Q: What does r2SCAN+rVV10 give for W substituting for V in VMoN2 in P63/mmc (1 in 8)?
A: The ΔE_sub is 1.6 eV.

Task: estimate the DFT-PBEsol result for Ge_Ga (site 1 of 2) in indium gallium aluminum nitride InGa2Al3N6 in P3m1, #156 (1 in every 6 substituted).
Answer: ΔE_sub 1.7 eV

Task: estimate the DFT (LDA) result for Ga_Cd (site 1 of 2) in magnesium cadmium zinc oxide MgCdZn2O4 in Pm, #6 (1 in every 4 substituted).
Answer: ΔE_sub -1.8 eV

Task: estimate the LAK result for Ru_Pt (next to 5 Al, 3 Cu and 3 Pt) in Pt-Cu-Al compound Pt2CuAl2 in P3m1, #156 (1 in every 12 substituted) (remark: doubtful: it includes the strain energy of another functional's geometry).
Answer: ΔE_sub 1.5 eV

Q: What does DFT-PBE give for Sb substituting for Te in SnGeSTe in R3m (1 in 7) (remark: doubtful: it includes the strain energy of another functional's geometry)?
A: The ΔE_sub is 0.9 eV.

Q: What does SevenNet-0 (machine-learned potential) give for B_C (site 3 of 4) in VSi3C4 in P3m1, #156 (1 in every 16 substituted)?
A: The ΔE_sub is 1.4 eV.

Task: estimate the DFT-r2SCAN result for P_Si in Ge4Si in R-3m, #166 (1 in every 14 substituted) (remark: doubtful).
Answer: ΔE_sub 0.6 eV

Task: estimate the PET-OMat-S (machine-learned potential) result for Si_Al (site 1 of 2) in AlBN2 in P3m1, #156 (-2% biaxial strain in the (0001) plane (indexed on the ordered cell), 1 in 8).
Answer: ΔE_sub 0.5 eV

Q: What does PBE+D3(BJ) give for S_As in Al4P3As in R3m, #160 (1 in every 4 substituted)?
A: The ΔE_sub is -0.3 eV.

Task: estimate the PBE+D3(BJ) result for P_Ge (site 1 of 2) in Si5C2Ge3 in C2, #5 (1 in every 9 substituted) (remark: doubtful: it includes the strain energy of another functional's geometry).
Answer: ΔE_sub 0.5 eV

Task: estimate the PET-OMAD-S+D3(BJ) (machine-learned potential) result for Sb_S (next to 3 Hf) in SnHfS2Se2 in P3m1, #156 (1 in every 8 substituted).
Answer: ΔE_sub 3.0 eV

Task: estimate the DFT (LDA) result for P_S (next to 3 W) in WTaS2Se2 in P3m1, #156 (1 in every 8 substituted) (remark: doubtful: it includes the strain energy of another functional's geometry).
Answer: ΔE_sub 1.8 eV